First-principles data

A surface Mo atom (bonded to 10 Mo, and to O of the adsorbate; 0.1 Å above the adsorbate-free surface's top heavy atom; one of 3 alike) beside reacted RuO4 (split into ORu (on Mo) and 3 × O (on Mo)) on bare Mo(110) (coverage 0.89 per nm²) was studied in r²SCAN ΔSCF on r²SCAN+rVV10 geometries (remark: its lab check passed, but had no case like this; other products may be lower), where its binding energy of the Mo 3d5/2 photoemission line (zero at the Fermi level, calibrated using one measured line) equals 228.02 eV, its Mo 3d5/2 binding energy shift relative to the substrate peak equals 0.12 eV, its Mo 3d5/2 BE shift from the substrate line (initial-state part only) equals 0.26 eV and its core-hole screening contribution to the Mo 3d5/2 BE shift relative to the substrate signal equals -0.14 eV.